Computed values

| Crystal | System | Theory | e²qQ/h for ⁶⁹Ga [MHz] | Atomic spin population (Voronoi partitioning) [electrons] |
|---|---|---|---|---|
| alpha-GaN | substitutional Tc impurity at the Ga site, charge +1, spin 1/2, about Cs symmetry, nucleus: Ga with 4 N at 1.93 to 1.98 Å, 3.15 Å from the atom with the most spin, mean of 4 alike | r2SCAN on HSE06 geometries | 14.4 | 0.004 |